crystal; space group; functional; result
rhombohedral HfZr3Ru4; R-3m; r2SCAN; "Hf 5d partial density of states at the Fermi level per eV per Hf atom 0.16; Zr 4d partial density of states at the Fermi level per eV per Zr atom 0.19; Ru 4d partial density of states at the Fermi level per eV per Ru atom 0.16"
triclinic Lu3CuO6; P-1; r²SCAN + SOC; "valence-band spin splitting 0.00 meV; spin-splitting parameter α of the valence band 0.00 eV Å; spin splitting of the conduction band 0.00 meV; conduction band spin splitting parameter αc 0.00 eV Å"